Calculated properties

Q: What does r²SCAN give for Hf2Ir5Ge (No. 55)?
A: The PDOS(EF) of hafnium 5d orbitals per eV per atom of Hf is 0.088, the PDOS(EF) of iridium 5d orbitals per eV per atom of Ir is 0.43, the PDOS(EF) of germanium 4s orbitals per eV per atom of Ge is 0.012 and the PDOS(EF) of germanium 4p orbitals per eV per atom of Ge is 0.095.

Task: estimate the r²SCAN result for LaFe2SiC (Cmcm).
Answer: PDOS(EF) of lanthanum 5d orbitals per eV per atom of La 0.30, PDOS(EF) of lanthanum 4f orbitals per eV per atom of La 0.045, PDOS(EF) of iron 3d orbitals per eV per atom of Fe 0.56, PDOS(EF) of silicon 3p orbitals per eV per atom of Si 0.22 and PDOS(EF) of carbon 2p orbitals per eV per atom of C 0.15